1. cubic ZnMoZrHf (F-43m): HSEsol+SOC calculated band-gap energy 0.0 eV
2. monoclinic Nb2PtS4Se2 (C2/m), free-standing 2D crystal, 1 ML: HSE06+D3(BJ) calculated band-gap energy 0.0 eV
3. Zr2InN, (11-20) film, about 10 Å thick (on the ordered crystal's own axes), with Ga for the outermost In: PBEsol calculated band-gap energy 0.0 eV
4. orthorhombic PtRb2As2 (Cmcm): HSE06 calculated band-gap energy 1.3 eV
5. AlGa2Pd2, film, in (10-10) orientation,, roughly 11 angstroms thick, using the ordered phase's crystallographic axes, outermost gallium atoms replaced by thallium: HSEsol calculated band-gap energy 0.0 eV
6. SrInAlTe4, (100) film, about 12 Å thick (on the ordered crystal's own axes): HSE06 calculated band-gap energy 1.8 eV
7. orthorhombic Zn5Co6Hf (Cmmm): HSE06 calculated band-gap energy 0.0 eV
8. cubic Sr4LiB3N6 (Im-3m): HSE12s calculated band-gap energy 3.3 eV
9. Ba3SiS4O (R3m): r²SCAN+D3(BJ) calculated band-gap energy 3.3 eV
10. hexagonal GaNiV (P63/mmc): HSE06 calculated band-gap energy 0.0 eV
11. tetragonal RhMnBaP2(100) surface (I-4m2), 7.8 Å thick film: PBEsol calculated band-gap energy 0.0 eV
12. monoclinic Ni7Pd4Fe (P2/m): HSE06 calculated band-gap energy 0.0 eV
13. orthorhombic Hg4CdSeTe4(100) surface (Imm2), 9.1 Å thick film: HISS calculated band-gap energy 1.5 eV
14. orthorhombic Pd3LiSr3 (Cmcm): optB88-vdW calculated band-gap energy 0.0 eV
15. hexagonal PtSrSb(11-20) surface (P-6m2), 4.5 Å thick film: HSE06 calculated band-gap energy 0.0 eV
16. Ba2PbSc4O9 (R-3m): HSE06 calculated band-gap energy 4.3 eV
17. tetragonal CsBr2 (I4/mmm): HSE06 calculated band-gap energy 3.2 eV
18. Ni3Rh2, film, in (0001) orientation,, thickness ≈ 10 Å, indexed as {111} in the underlying cubic cell, Cu substituted for the outermost Ni: HSE06 calculated band-gap energy 0.0 eV
19. orthorhombic AlBiO3(001) surface (Pcca), 14.7 Å thick film: r²SCAN calculated band-gap energy 2.2 eV
20. monoclinic Sr2GeO4(010) surface (P21/m), 14.6 Å thick film: PBEsol calculated band-gap energy 3.3 eV
21. Sc6NiZn5 (Cmmm), (010) surface, 6.9 Å film: HISS calculated band-gap energy 0.0 eV
22. monoclinic BiRuAs(010) surface (P21/c), 6.4 Å thick film: r²SCAN+SOC calculated band-gap energy 0.0 eV
23. rhombohedral VBaO3 (R-3m): r²SCAN calculated band-gap energy 0.0 eV
24. rhombohedral YLaAsSb(11-20) surface (R3m), 4.3 Å thick film: HSE12s calculated band-gap energy 1.3 eV
25. MgAg2SiSSe3 (Cm), (010) surface, 16.2 Å film: HSE06 calculated band-gap energy 2.3 eV
26. trigonal Ga2Pt2ScCa(11-20) surface (P-3m1), 8.7 Å thick film: r²SCAN+SOC calculated band-gap energy 0.0 eV
27. triclinic Ni2SeTe2(010) surface (P-1), 10.6 Å thick film: HSEsol calculated band-gap energy 0.0 eV
28. YNiZn3 (P21/m), (010) surface, 8.0 Å film: LDA calculated band-gap energy 0.0 eV
29. tetragonal Ca4Cs4AsPSb2 (I4mm): r²SCAN0 calculated band-gap energy 3.2 eV
30. ZrTi4 (I4/m), (001) surface, 8.3 Å film: optB88-vdW calculated band-gap energy 0.0 eV
31. monoclinic In6TeS2Se3 (Cm), free-standing 2D crystal, number of layers: 2: HSE06+D3(BJ) calculated band-gap energy 1.9 eV
32. triclinic Bi4Sb2S2Te7 (P1), free-standing 2D crystal, number of layers: 2: HSE06+D3(BJ) calculated band-gap energy 0.8 eV